DFT-PBE gives ZnCdTi2O6 (R3, rhombohedral) (remark: doubtful: it includes the strain energy of another functional's geometry) a mixing enthalpy with respect to R-3 ZnTiO3 and R-3 CdTiO3 of 9.335 meV/atom.